First-principles data

Compound & Case & Functional & Remark & Result \\
\hline
bare tetragonal SrTiO3(001), TiO2-ended & ordered monolayer of the alcohol C4H10O (R-OH → RO* + H*, R = butyl, H* on a surface anion), 4.95 molecules per nm², 3 per cell & BEEF-vdW on rev-vdW-DF2 geometries & this kind of calculation missed its lab check; such changes were mostly too negative; protons moved, so the layer isn't quite the equation's product & coating-induced work function change Δφ from the vacuum level shift under flat-band conditions -1.22 eV \\
antipolar Pbca phase of HfO₂ with 6.25% Ti substitution on the cation sublattice & clamped to the polar phase's (111) plane at -2% biaxial strain, in its own lowest orientation, one quasi-random Hf30Ti2O64 cell & r2SCAN+rVV10 & not checked against measurements & smallest of the three pseudocubic lattice parameters 4.941 Å; intermediate axis length of the pseudocubic unit cell 4.999 Å; pseudocubic long-axis length 5.171 Å \\